Simulation summary

r2SCAN predicts that a nanosheet of TiPt₂S₂Se₄ (-2% uniaxial strain along a shortest lattice vector) (remark: doubtful) has an electron affinity of 4.94 eV. rSCAN gives a nanosheet of GaSbSeTe₂ (remark: doubtful) an electron affinity of 4.66 eV. WC gives a sheet of ZrNCl (+1.2% biaxial strain in its plane) an electron affinity of 4.74 eV. PBEsol gives a nanosheet of bismuth selenide (Bi₂Se₃) an electron affinity of 4.51 eV. PBEsol predicts that a nanosheet of PbSnO₂ (remark: doubtful) has an electron affinity of 2.56 eV. PBE gives a nanosheet of arsenic (As) an electron affinity of 3.82 eV. LAK predicts that a nanosheet of antimony telluride (Sb₂Te₃) has an electron affinity of 4.27 eV. HSE06@PBE gives a sheet of GeBi2Te4 (-0.8% biaxial strain in its plane) (remark: doubtful) an electron affinity of 4.40 eV. PBE gives a nanosheet of platinum ditelluride (PtTe₂) (+1.5% uniaxial strain along a shortest lattice vector) an electron affinity of 4.08 eV. PW91 gives a nanosheet of Zn₂NI (remark: doubtful) an electron affinity of 3.88 eV. LDA gives a sheet of Mo2S3Se (remark: doubtful) an electron affinity of 4.54 eV. LDA gives a nanosheet of WMoO₆ (remark: doubtful) an electron affinity of 7.40 eV. PBEsol gives a nanosheet of PdTa₂S₅ (on the lattice of PdTa2Se5) an electron affinity of 5.38 eV. HSE03 gives a nanosheet of WMoSe₃Te (remark: doubtful) an electron affinity of 3.88 eV. HSE06@PBE predicts that a sheet of MoSSe (+0.5% biaxial strain in its plane) (remark: doubtful) has an electron affinity of 4.15 eV. LAK predicts that a sheet of Ge2S3Se (on the lattice of Sn2S3Se) (remark: doubtful) has an electron affinity of 5.84 eV. HSE06 gives a nanosheet of Ge₄S₂SeTe (remark: doubtful) an electron affinity of 3.12 eV. LDA gives a nanosheet of SnPtS₂Se₂ (+1% uniaxial strain in its plane, at right angles to a shortest lattice vector) (remark: doubtful) an electron affinity of 4.83 eV. HSE06@PBE gives a nanosheet of germanium monosulfide (GeS) an electron affinity of 2.96 eV. HSE06 predicts that a nanosheet of BiInBr₆ (+4.8% biaxial strain in its plane) has an electron affinity of 3.93 eV. HSE06@PBE gives a nanosheet of boron arsenide (BAs) an electron affinity of 3.93 eV. PBE0@PBE predicts that a nanosheet of WMoS₄ has an electron affinity of 3.47 eV. rev-vdW-DF2 predicts that a sheet of SnBi2Se4 (remark: doubtful) has an electron affinity of 5.13 eV. PBE0@PBE predicts that a nanosheet of Mo₃Se₅Te (remark: doubtful) has an electron affinity of 3.10 eV. SCAN predicts that a nanosheet of SnTiO₃ (on the lattice of SnHfO3) has an electron affinity of 3.46 eV. TPSS gives a nanosheet of cadmium oxide (CdO) (on the lattice of SnO) an electron affinity of 4.68 eV. PBEsol predicts that a nanosheet of BiSb₅Se₃Te₆ (-1.5% uniaxial strain along a shortest lattice vector) has an electron affinity of 4.33 eV. PBE+D3 predicts that a nanosheet of gallium(II) sulfide (GaS) (on the lattice of GaSe) has an electron affinity of 4.70 eV. PBE+D3(BJ) gives a nanosheet of In₂SeS (remark: doubtful) an electron affinity of 4.37 eV. PBEsol gives a sheet of VOBrI (on the lattice of NbOBrI) an electron affinity of 4.68 eV. HSE06 gives a nanosheet of AgPb₄O₄Cl (-0.5% biaxial strain in its plane) an electron affinity of 2.51 eV. HSE06 gives a sheet of LiO4Br an electron affinity of 4.20 eV.